Calculated properties

| Crystal | Symmetry | Theory | Energy of the lowest-lying direct excitonic state at the G₀W₀+BSE level [eV] | Calculated exciton binding energy included in the optical gap [eV] |
|---|---|---|---|---|
| MgBO2F | P21/c | G0W0 with the Bethe-Salpeter equation (from r2SCAN) | 10.04 | 0.99 |
| monoclinic Al5In4Be4LiSi6N20 | Pc | G0W0 with the Bethe-Salpeter equation (from r2SCAN) | 4.87 | 0.25 |